{"compound": "V6WMo", "space_group": "Amm2", "system": "Fe substituting for Mo, 1 in 4", "method": "r2SCAN meta-GGA", "energy of substitution [eV]": 0.28}
{"compound": "defect pyrochlore NbKO₃", "system": "Cs_{K}, sublattice concentration 1/8", "method": "DFT (PBEsol)", "energy of substitution [eV]": 0.33}
{"compound": "Cu₂AgCo₉", "space_group": "C2/m", "system": "Mn_{Cu}, sublattice concentration 1/8", "method": "PET-OMat-S (machine-learned potential)", "energy of substitution [eV]": -0.20}
{"compound": "Pd₂HfTe₆", "space_group": "P3̄m1", "system": "Mo_{Pd}, sublattice concentration 1/8", "method": "r2SCAN+D3(BJ)", "energy of substitution [eV]": 0.93}
{"compound": "Al₄Ga₂N₅As", "space_group": "Cm", "system": "S_{N} (site 2 of 5), sublattice concentration 1/10", "method": "HSE06 hybrid DFT", "remark": "doubtful: it includes the strain energy of another functional's geometry", "energy of substitution [eV]": 1.12}
{"compound": "BaPd3Ga2", "space_group": "P6/mmm", "system": "Al substituting for Ga, 1 in 12", "method": "vdW-DF2", "remark": "doubtful: it includes the strain energy of another functional's geometry", "energy of substitution [eV]": -0.57}
{"compound": "KGeTaS5", "space_group": "P-1", "system": "Hf substituting for Ta, 1 in 6", "method": "OFR2", "remark": "doubtful: it includes the strain energy of another functional's geometry", "energy of substitution [eV]": -0.60}
{"compound": "Al₃NiPt₂", "space_group": "R3m", "system": "Ga_{Al} (site 1 of 3), sublattice concentration 1/12", "method": "DFT (PBEsol)", "energy of substitution [eV]": 0.45}
{"compound": "rock-salt RbBr", "system": "I_{Br}, sublattice concentration 1/16", "method": "SevenNet-0+D3(BJ) (machine-learned potential)", "energy of substitution [eV]": 0.51}
{"compound": "Al₃InPAs₃", "space_group": "Pmm2", "system": "Mg_{Al} (site 3 of 3), sublattice concentration 1/12", "method": "DFT-LDA", "energy of substitution [eV]": 0.95}
{"compound": "AgKF₆", "space_group": "R3̄m", "system": "Au_{Ag}, sublattice concentration 1/4", "method": "r2SCAN meta-GGA", "energy of substitution [eV]": -1.38}
{"compound": "PtSnHfS₆", "system": "Sb_{Pt} in a sheet, sublattice concentration 1/4", "method": "PET-OMat-S (machine-learned potential)", "energy of substitution [eV]": 0.73}
{"compound": "Ga₆Nb₁₀C", "space_group": "P3̄1m", "system": "Si_{Ga}, sublattice concentration 1/12", "method": "HSE06 hybrid DFT", "energy of substitution [eV]": -1.08}
{"compound": "PtFe₄", "space_group": "I4/m", "system": "Ga_{Pt}, sublattice concentration 1/5", "method": "r2SCAN+rVV10", "remark": "doubtful: it includes the strain energy of another functional's geometry", "energy of substitution [eV]": 0.38}
{"compound": "GaIn₅Se₆", "space_group": "P3m1", "system": "Al_{In} (site 2 of 5), sublattice concentration 1/20", "method": "HSE06+D3(BJ)", "energy of substitution [eV]": -0.40}
{"compound": "AgPt₂Se₄", "space_group": "P2/m", "system": "Br_{Se} (next to 1 Ag and 3 Pt), sublattice concentration 1/16", "method": "DFT (PBEsol)", "energy of substitution [eV]": 0.74}
{"compound": "stannite ZnCu₂GeSe₄", "space_group": "I4̄2m", "system": "Te_{Cu}, sublattice concentration 1/10", "method": "DFT-LDA", "remark": "doubtful: it includes the strain energy of another functional's geometry", "energy of substitution [eV]": 2.50}
{"compound": "Na3TeH", "space_group": "P63/mmc", "system": "S substituting for Te, 1 in 6", "method": "DFT (PBEsol)", "energy of substitution [eV]": 0.08}
{"compound": "Ni₂Hf₃Si₄", "space_group": "C2/m", "system": "As_{Si} (3-fold site), sublattice concentration 1/12", "method": "PET-OMat-S (machine-learned potential)", "energy of substitution [eV]": 0.81}
{"compound": "ilmenite TiNiO₃", "space_group": "R3̄", "system": "Ga_{Ti}, sublattice concentration 1/8", "method": "r2SCAN+rVV10", "remark": "not the ground state; doubtful: it includes the strain energy of another functional's geometry", "energy of substitution [eV]": 5.37}
{"compound": "infinite-layer CuSrO₂", "space_group": "P4/mmm", "system": "Te_{Cu}, sublattice concentration 1/8", "method": "vdW-DF-cx", "remark": "doubtful: it includes the strain energy of another functional's geometry", "energy of substitution [eV]": -0.04}
{"compound": "TaNb2MoS8", "space_group": "P-6m2", "system": "Sb substituting for Ta, 1 in 4", "method": "rVV10", "energy of substitution [eV]": 4.45}
{"compound": "Hf₂Ge", "space_group": "I4/mcm", "system": "As_{Ge}, sublattice concentration 1/8", "method": "PBEsol+SOC", "energy of substitution [eV]": -0.51}
{"compound": "Ru₂Cl₅I", "space_group": "Amm2", "system": "Pt_{Ru}, sublattice concentration 1/8", "method": "PET-OMat-S (machine-learned potential)", "remark": "doubtful: it includes the strain energy of another functional's geometry", "energy of substitution [eV]": 0.97}
{"compound": "NbTi₃N", "space_group": "R3̄m", "system": "substitutional vanadium on the niobium site, sublattice concentration 1/7", "method": "r2SCAN+SOC", "energy of substitution [eV]": 0.17}
{"compound": "stannite ZnCu₂GeS₄", "system": "Cr_{Cu}, sublattice concentration 1/10", "method": "r2SCAN+rVV10", "energy of substitution [eV]": 0.42}
{"compound": "Pt₂Ge", "space_group": "P31m", "system": "Sb_{Pt} (10-fold site), sublattice concentration 1/18", "method": "BEEF-vdW", "energy of substitution [eV]": 1.19}
{"compound": "HfS₃", "space_group": "P2₁/m", "system": "C_{S} (site 2 of 3), sublattice concentration 1/24", "method": "r2SCAN meta-GGA", "remark": "doubtful: it includes the strain energy of another functional's geometry", "energy of substitution [eV]": 3.98}
{"compound": "Cu₃Ru₄O₁₂", "space_group": "Im3̄", "system": "N_{O}, sublattice concentration 1/24", "method": "HSE06 hybrid DFT", "energy of substitution [eV]": 2.21}
{"compound": "Hf₃S₅Te", "space_group": "P3m1", "system": "Cl_{S} (site 3 of 5), sublattice concentration 1/20", "method": "GAM", "remark": "doubtful: it includes the strain energy of another functional's geometry", "energy of substitution [eV]": 0.01}
{"compound": "PdK₂F₃Cl", "space_group": "Amm2", "system": "Cu_{Pd}, sublattice concentration 1/4", "method": "HSE06 hybrid DFT", "energy of substitution [eV]": -0.61}
{"compound": "AlYC", "space_group": "Cmcm", "system": "Ge_{Al}, sublattice concentration 1/12", "method": "r2SCAN meta-GGA", "remark": "doubtful", "energy of substitution [eV]": 0.68}